Crystal	System	Method	ΔEf [eV atom⁻¹]
SiGe₅P₆	2D sheet	PET-OMAD-S (machine-learned potential)	-0.01